DFT results

Q: What does BLYP give for Ir4BiSb3Se4 (R3) (remark: doubtful: it includes the strain energy of another functional's geometry)?
A: The energy of mixing from IrBiSe and IrSbSe in the P213 structure is 4.196 meV/atom.

Task: estimate the GGA-PBEsol result for the (11-20) surface of FeCoPt (P-6m2) (4.1 Å film).
Answer: work function 4.9 eV

Q: What does GGA-PBEsol give for the (100) facet of intermetallic Cr4Fe5 (I4/mmm) (8.3-Å-thick slab) (remark: doubtful)?
A: The density of states within about 0.2 eV of the Fermi level is 1.014 states/eV per atom, the spin polarisation near the Fermi level is -11.05 % and the largest spin moment on one atom is 2.307 μB.

Task: estimate the GGA-PBEsol result for a neutral Ga vacancy (V_Ga) (5-fold site) in barium indium gallium germanide Ba2InGa3Ge4 (P-4m2) (30-atom cell, chemical potentials of the pure elements).
Answer: formation energy 1.0 eV

Task: estimate the HSE06+D3(BJ) result for Bi2Te3-type In2Te3 (R-3m).
Answer: density of states within about 0.4 eV of the Fermi level 0.198 states/eV per atom

Task: estimate the GGA-PBEsol result for the (010) surface of MgPb4S4Se (C2/m) (8.2 Å film).
Answer: ionization potential 4.7 eV

Q: What does GGA-PBEsol give for the vanadium carbide V3C2 (Cmcm)?
A: The formation energy is -0.6 eV/atom.

Task: estimate the PET-OMat-S (machine-learned potential) result for the scandium manganese arsenide Sc6MnAs2 (P-62m).
Answer: volume 20 Å³/atom

Task: estimate the HSE result for the barium gold bismuth selenide BaAuBiSe3 (P21/m) (remark: doubtful: the cell's symmetry or starting geometry may have kept it from a lower structure).
Answer: theoretical smallest direct gap 1.421 eV

Q: What does MACE-MPA-0 (machine-learned potential) give for the (100) surface of ZrAg5 (C2/m) (13.1 Å film)?
A: The surface energy is 0.9 J/m2.

Task: estimate the PET-OMat-S (machine-learned potential) result for Cd substituting for Hf (Cd_Hf) in hexagonal HfB2 (1-in-8 replacement).
Answer: substitution energy 5.7 eV

Task: estimate the AM05 result for the (10-10) surface of Ag5Se (P-62m) (13.1 Å film) (remark: doubtful).
Answer: density of states within about 0.2 eV of the Fermi level 0.308 states/eV per atom